DFT results

L21 GdAg2In / r2SCAN / bulk modulus: 83 GPa